Simulation summary

* Cd3AuPd4 [No. 47]: r2SCAN net magnetization 0.0 μB per atom
* Sr8Cu3In4N5 [Immm]: r2SCAN+rVV10 net magnetization 0.0 μB per atom